{"formula": "C16H13NO3S2", "sg": "P21", "xc": "r2SCAN+rVV10", "closest H–N contact distance [Å]": 1.02, "closest C–H contact distance [Å]": 1.08, "closest C–O contact distance [Å]": 1.23, "NN C–C separation [Å]": 1.35, "closest O–S contact distance [Å]": 1.43, "closest C–S contact distance [Å]": 1.71}
{"formula": "Ti4AlC2", "sg": "Cmcm", "xc": "r2SCAN meta-GGA", "closest Ti–C contact distance [Å]": 2.10, "closest Ti–Al contact distance [Å]": 2.62}
{"formula": "RaSn2O2(OH)2", "sg": "P2_1/m", "xc": "r2SCAN+rVV10", "closest O–H contact distance [Å]": 0.97, "closest Sn–O contact distance [Å]": 2.05, "closest Ra–O contact distance [Å]": 2.77}
{"formula": "NiAuTe4", "sg": "P2/m", "xc": "r2SCAN+rVV10", "closest Ni–Te contact distance [Å]": 2.60, "closest Au–Te contact distance [Å]": 2.72}
{"formula": "Y2SnSe", "sg": "R-3m", "xc": "r2SCAN+rVV10", "closest Y–Se contact distance [Å]": 2.98, "closest Y–Sn contact distance [Å]": 3.02}
{"formula": "C24H24Cl2N8O4Pt", "sg": "P-1", "xc": "r2SCAN+rVV10", "closest H–Cl contact distance [Å]": 2.20}
{"formula": "Mn3NiRh4", "sg": "Pmmm", "xc": "r2SCAN meta-GGA", "closest Mn–Rh contact distance [Å]": 2.58, "closest Ni–Rh contact distance [Å]": 2.61}
{"formula": "PrRh4B4", "sg": "P4_2/nmc", "xc": "r2SCAN meta-GGA", "NN B–B separation [Å]": 1.81, "closest Rh–B contact distance [Å]": 2.22, "closest Pr–Rh contact distance [Å]": 3.00}
{"formula": "C22H34N2Ni2O20", "sg": "P-1", "xc": "r2SCAN+rVV10", "closest H–O contact distance [Å]": 0.98, "closest N–H contact distance [Å]": 1.04, "closest H–C contact distance [Å]": 1.08, "closest C–O contact distance [Å]": 1.26, "NN C–C separation [Å]": 1.39, "closest Ni–O contact distance [Å]": 2.02}
{"formula": "Y3CP", "sg": "Cmcm", "xc": "r2SCAN meta-GGA", "closest Y–C contact distance [Å]": 2.48, "closest Y–P contact distance [Å]": 2.84}
{"formula": "Y8CuSe4S3", "sg": "R-3m", "xc": "r2SCAN meta-GGA", "closest Y–Cu contact distance [Å]": 2.73, "closest Y–S contact distance [Å]": 2.76, "closest Y–Se contact distance [Å]": 2.90}
{"formula": "SrEu(CN2)Br2", "sg": "Cm", "xc": "r2SCAN meta-GGA", "closest C–N contact distance [Å]": 1.23, "closest Eu–N contact distance [Å]": 2.61, "closest Sr–N contact distance [Å]": 2.63, "closest Eu–Br contact distance [Å]": 3.10, "closest Sr–Br contact distance [Å]": 3.12}